Simulation summary

- MoPt, thin film exposing the (100) face, thickness ≈ 11 Å, indexed as {0001} in the underlying hexagonal cell: DFT (PBE) density of states within about 0.2 eV of the Fermi energy 0.953 states/eV per atom
- (001) NbPS surface in Immm, thickness t = 18.0 Å: DFT-LDA density of states within about 0.2 eV of the Fermi energy 0.434 states/eV per atom
- TiTaRu2 in P4/mmm, (110) surface, 6.5 Å film: DFT (PBEsol) density of states within about 0.2 eV of the Fermi energy 0.783 states/eV per atom
- (010) AuCuSn₈ surface in C222, thickness t = 6.1 Å: r2SCAN meta-GGA (remark: doubtful) density of states within about 0.2 eV of the Fermi energy 0.385 states/eV per atom